Simulation summary

crystal; space group; method; result
K2NaGaAs2; Ibam; HSE06; "calculated minimum direct band gap 1.70 eV; bandgap calculated with spin–orbit coupling (SOC) 1.66 eV"
Ag3Cr(NH3)6(CN)6·2H2O; P-1, triclinic; HSE06; calculated E_gap 4.28 eV